Calculated properties

compound	symmetry	system	functional	remark	hole mass (harmonic mean over directions) [m_e]
Al₄GaN₈Sc₃	Cm, monoclinic	-	DFT (PBEsol)	doubtful	3.742
C₁₈H₁₂N₄	P-1, triclinic	at p = 1 GPa	PBEsol+D3(BJ)	doubtful	0.743